O vacancy near the interface of orthorhombic Hf0.5Zr0.5O2(100) on amorphous Al2O3, in orthorhombic Hf0.5Zr0.5O2, 5.9 Å from interface 1, at a mixed 1Hf/2Zr coordinated site by DFT (r2SCAN) (remark: one site in one model; a metastable level in HSE06; the same calculation in HSE06 missed its lab check) => trap level E_t(+1/0) referenced to E_V of orthorhombic Hf0.5Zr0.5O2 3.37 eV, trap level E_t(0/-1) referenced to E_V of orthorhombic Hf0.5Zr0.5O2 4.24 eV, trap level E_t(-1/-2) referenced to E_V of orthorhombic Hf0.5Zr0.5O2 4.20 eV
O vacancy plus H close to the interface between orthorhombic-phase Hf0.5Zr0.5O2(100) and amorphous SiO2, orthorhombic Hf0.5Zr0.5O2 side, distance to interface 1 = 1.8 Å by hybrid DFT (HSE06) (remark: one site in one model; the passivant doesn't stay bonded at the defect; a nearby site is lower; a lower state of another sort isn't counted; includes a wider rearrangement of the stack; its depth differs with its charge; this method missed its lab check) => trap level E_t(+3/+1) referenced to E_V of orthorhombic Hf0.5Zr0.5O2 3.45 eV